First-principles data

| Formula | Symmetry | System | Method | Remark | Result |
|---|---|---|---|---|---|
| YOBr | R-3m | - | PBEsol+D3(BJ) | - | computed band gap 3.5 eV |
| In2NAs | P3m1 | - | GGA-PBEsol | without LO-TO splitting | highest zone-center phonon frequency 506 cm⁻¹ |
| Ba2AlSbO6 | Fm-3m | - | HSE06 hybrid DFT | - | computed band gap 3.4 eV |
| TlInCd2F4Cl2 | I4mm | at a pressure of 4 GPa | GGA-PBEsol | doubtful: two programs disagree under PBEsol | static dielectric constant 21 |
| RbCsPtF6 | P312 | - | GGA-PBEsol | - | mean electron effective mass 3.34 electron masses |
| Mg5CdZn2O8 | P4/mmm | at a pressure of 2.5 GPa | DD-r2SCANH | - | computed smallest direct gap 5.530 eV |
| V6IrAl | Pm-3 | - | HSE12 | - | computed band gap 0.0 eV |
| MnNi3S4 | P-43m | under biaxial strain of -2.25% in the (110) plane | v2-sregTM | - | density of states within about 0.2 eV of the Fermi level 0.563 states/eV per atom |